{"formula": "MnFeF5", "sg": "C2", "xc": "r2SCAN+U", "magnetization M [μB/atom]": 0.00}
{"formula": "PdSi2Se5", "sg": "Pm", "xc": "optB86b-vdW", "magnetization M [μB/atom]": 0.00}
{"formula": "TiNbSi", "sg": "P4/nmm", "xc": "r²SCAN", "magnetization M [μB/atom]": 0.00}
{"formula": "ZnTcF6", "sg": "R-3", "xc": "r²SCAN", "magnetization M [μB/atom]": 0.38}
{"formula": "SrLaCrO4", "sg": "I4mm", "xc": "r²SCAN", "magnetization M [μB/atom]": 0.00}
{"formula": "Lu2Ru3Zn3", "sg": "R-3m", "xc": "r²SCAN", "magnetization M [μB/atom]": 0.00}
{"formula": "Sr2OsVO6", "sg": "C2/m", "xc": "r2SCAN+U", "magnetization M [μB/atom]": 0.10}
{"formula": "CoMn2O4", "sg": "I4_1/a", "expt.": "CoMn2O4 (spinel): saturation moment per atom = 0.014 μB (4 K)", "xc": "r2SCAN+U", "magnetization M [μB/atom]": 0.71}
{"formula": "TaI3Br2", "sg": "P-62c", "xc": "optB86b-vdW", "magnetization M [μB/atom]": 0.00}
{"formula": "WB6", "sg": "Pnnm", "xc": "GGA-PBE", "magnetization M [μB/atom]": 0.00}
{"formula": "Zr4NbSiB2", "sg": "I4/mcm", "xc": "r²SCAN", "magnetization M [μB/atom]": 0.12}
{"formula": "Li4Ni2Cr3O9", "sg": "C2", "xc": "r2SCAN+U", "magnetization M [μB/atom]": 0.67}
{"formula": "CaLu2O2F4", "sg": "P-1", "xc": "HSE", "magnetization M [μB/atom]": 0.00}
{"formula": "BiFeTeO6", "sg": "P-31c", "xc": "r2SCAN+U", "magnetization M [μB/atom]": 0.00}
{"formula": "LaSbS", "sg": "P4/nmm", "xc": "r²SCAN", "magnetization M [μB/atom]": 0.00}
{"formula": "Be3ONF", "sg": "R3m", "xc": "r2SCAN+rVV10", "magnetization M [μB/atom]": 0.00}